DFT results

Mo4Ni2N (Fd-3m) by r2SCAN => ρ_calc 9.77 g/cc, decomposition energy ΔE_d (compound minus competing phases) 28 meV/atom, E_coh 5.44 eV atom⁻¹, electronic DOS g(E_F) 0.62 per eV per atom
hexagonal SrPd3Cu2 (P6/mmm) by r2SCAN+rVV10 => ρ_calc 8.60 g/cc, decomposition energy ΔE_d (compound minus competing phases) 11 meV/atom, E_coh 4.30 eV atom⁻¹, electronic DOS g(E_F) 0.36 per eV per atom
tetragonal Rb2TcI4Br2 (I4/mmm) by r2SCAN+rVV10 => ρ_calc 4.68 g/cc, decomposition energy ΔE_d (compound minus competing phases) 7 meV/atom, E_coh 2.95 eV atom⁻¹
Ag2CdSnSeS3 (Cm) by r2SCAN => ρ_calc 5.09 g/cc, decomposition energy ΔE_d (compound minus competing phases) 7 meV/atom, E_coh 3.11 eV atom⁻¹
La7Ta3W4O30 (P-1) by r2SCAN+rVV10 => ρ_calc 7.91 g/cc, decomposition energy ΔE_d (compound minus competing phases) -7 meV/atom, E_coh 7.24 eV atom⁻¹
tetragonal Nb3B2 (P4/mbm) by r2SCAN => ρ_calc 7.86 g/cc, decomposition energy ΔE_d (compound minus competing phases) -33 meV/atom, E_coh 7.03 eV atom⁻¹, electronic DOS g(E_F) 0.27 per eV per atom [observed: density 7.906 g/cm³ (X-ray density)]
bcc cobalt metal by r2SCAN => ρ_calc 8.94 g/cc, decomposition energy ΔE_d (compound minus competing phases) -9 meV/atom, E_coh 4.71 eV atom⁻¹, electronic DOS g(E_F) 0.91 per eV per atom [observed: Co (P63/mmc): cohesive energy 439 kJ/mol (heat of atomization); Co (phase not stated): density 8.92 g/cm³ (wrought, probably hexagonal, highest observed)]
BaInAlTe4 (P4/nbm) by r2SCAN+rVV10 => ρ_calc 5.05 g/cc, decomposition energy ΔE_d (compound minus competing phases) 3 meV/atom, E_coh 3.67 eV atom⁻¹
Sr12Al14O33 (I-4) by r2SCAN => ρ_calc 3.48 g/cc, decomposition energy ΔE_d (compound minus competing phases) 18 meV/atom, E_coh 6.07 eV atom⁻¹
orthorhombic ScZr2Bi (Cmcm) by r2SCAN+rVV10 => ρ_calc 7.52 g/cc, decomposition energy ΔE_d (compound minus competing phases) -22 meV/atom, E_coh 5.15 eV atom⁻¹, electronic DOS g(E_F) 0.90 per eV per atom
RbSr23Zr4O32 (Cmmm) by r2SCAN0 => ρ_calc 4.76 g/cc, decomposition energy ΔE_d (compound minus competing phases) 54 meV/atom
orthorhombic ZnBe31O32 (Fmm2) by r2SCAN => ρ_calc 3.06 g/cc, decomposition energy ΔE_d (compound minus competing phases) 31 meV/atom, E_coh 6.19 eV atom⁻¹